r2SCAN meta-GGA gives C_Ga at the Ga core of the perfect 60° dislocation in cubic gallium monoarsenide [F-43m, no. 216] (Burgers vector 1/2⟨110⟩, line along ⟨110⟩, glide plane (111), core structure: glide set, with a 5/7 ring and a single period, one defect per 16.0 Å of line) (remark: not checked against measurements) a charge transition level ε(0/-1) at the dislocation core, relative to the bulk VBM of 0.56 eV and a bulk defect level (+1/0) above Ev of 0.85 eV.